DFT results

Cr$_2$Ni$_2$AgAu$_3$ (Fmmm, #69), with the lattice vectors of Cr$_2$Pd$_2$AgAu$_3$ / HSE06 / DOS within ~0.2 eV of E$_F$ 0.219 states/eV per atom / spin polarisation in the vicinity of the Fermi level -18.07 % / largest local magnetic moment (spin contribution) 4.127 μ_B
V$_2$CSb (P6$_3$/mmc, #194) / r²SCAN+D3(BJ)-ATM / DOS within ~0.2 eV of E$_F$ 0.945 states/eV per atom
Ag$_3$Pd$_3$InSb (Imm2, #44) / r2SCAN / DOS within ~0.2 eV of E$_F$ 0.353 states/eV per atom
SrRuFeP$_2$ (I$\bar{4}$m2, #119) / LDA / DOS within ~0.2 eV of E$_F$ 0.438 states/eV per atom
Ta2GaC MAX phase (P63/mmc), +1% biaxial strain in the (0001) plane / r2SCAN / DOS within ~0.2 eV of E$_F$ 0.382 states/eV per atom / strain-induced change in total energy 2.510 meV per atom / half-trace of the in-plane stress tensor (compression negative) 2.695 GPa
RuIrNi2Al4 (Pmm2) / LDA / DOS within ~0.2 eV of E$_F$ 0.439 states/eV per atom
Mn3FePt2 (P4/mmm) / OFR2 / DOS within ~0.2 eV of E$_F$ 0.555 states/eV per atom / spin polarisation in the vicinity of the Fermi level 22.70 % / largest local magnetic moment (spin contribution) 3.769 μ_B
W2C (P-31m), +1.6% uniaxial strain along [0001] / PBEsol / DOS within ~0.2 eV of E$_F$ 0.590 states/eV per atom / strain-induced change in total energy 3.403 meV per atom / applied uniaxial stress (σ > 0 for tension) 5.437 GPa
MgLa$_3$S (Pmmm, #47) / PBEsol / DOS within ~0.2 eV of E$_F$ 0.990 states/eV per atom / Hill shear modulus 16.20 GPa / VRH-averaged elastic modulus E 41.50 GPa / polycrystalline Poisson's ratio ν (Hill average) 0.281 / longitudinal sound speed in the polycrystalline material 3.263 km s⁻¹ / polycrystalline transverse sound velocity 1.802 km s⁻¹
B2 WMo (Pm-3m), +2% biaxial strain in the (001) plane, other dimensions held / TPSS / DOS within ~0.2 eV of E$_F$ 0.530 states/eV per atom / average Fermi velocity 6.068 10⁵ m/s / strain-induced change in total energy 26.40 meV per atom / half-trace of the in-plane stress tensor (compression negative) 13.02 GPa
Nd$_2$Co$_2$Al (Immm, #71), pressure: 20 GPa / SOGGA (remark: doubtful: the average over energy may be far from the value at the Fermi level itself, and can even change the other way) / DOS within ~0.2 eV of E$_F$ 2.952 states/eV per atom
Ge$_2$Ga$_2$S$_5$ (P$\bar{3}$m1, #164) / SCAN / DOS within ~0.2 eV of E$_F$ 0.094 states/eV per atom